Simulation summary

| crystal | case | functional | remark | initial-state Zn 1s core-level shift (CLS) from the mean Zn binding energy in the defect-free film [eV] | Zn 1s BE shift (initial state only, same atom, defective minus pristine) [eV] |
|---|---|---|---|---|---|
| amorphous indium-zinc oxide (1:1 In:Zn) | Zn atom (bonded to 4 O; 3.65 Å from the defect) at interstitial H (charge -1; as H on metal; nearest metals In at 1.9 Å, Zn at 2.0 Å, In at 2.2 Å, In at 3.0 Å and In at 3.4 Å) | r2SCAN meta-GGA | not checked against measurements; a learned potential made the glass; usually not the lowest form at this charge; includes a lasting rearrangement of the glass; without the cell's charged background, about 0.2 eV higher per unit of positive charge; with the core hole its sign may differ | 0.22 | -0.07 |
| amorphous In-Zn oxide (In:Zn = 1:2) | Zn atom (bonded to 5 O; 3.78 Å from the defect) at an O vacancy holding one H (charge +1; as H on metal; the missing O was bonded to 2 In and 2 Zn; nearest metals Zn at 2.0 Å, In at 2.1 Å, Zn at 2.1 Å, In at 2.5 Å and Zn at 2.9 Å) | r2SCAN meta-GGA | not checked against measurements; a learned potential made the glass; without the cell's charged background, about 0.2 eV higher per unit of positive charge; with the core hole its sign may differ | -0.21 | 0.03 |
| amorphous indium-zinc oxide (5:1 In:Zn) | Zn atom (bonded to 4 O; 3.99 Å from the defect) at an O vacancy holding one H (charge +1; as H on metal; the missing O was bonded to 3 In; nearest metals In at 2.0 Å, In at 2.3 Å, In at 2.3 Å, Zn at 3.0 Å and In at 3.4 Å) | r2SCAN meta-GGA | not checked against measurements; a learned potential made the glass; without the cell's charged background, about 0.2 eV higher per unit of positive charge; with the core hole its sign may differ | -0.27 | 0.18 |
| amorphous indium-zinc oxide (2:1 In:Zn) | Zn atom (bonded to 4 O; 2.43 Å from the defect) at interstitial H (charge +1; as a hydroxyl; nearest metals Zn at 2.4 Å, In at 2.6 Å, In at 2.8 Å, In at 2.9 Å and In at 3.0 Å) | r2SCAN meta-GGA | not checked against measurements; a learned potential made the glass; the structure isn't a minimum in HSE06; without the cell's charged background, about 0.2 eV higher per unit of positive charge; with the core hole its sign may differ | 0.14 | -0.03 |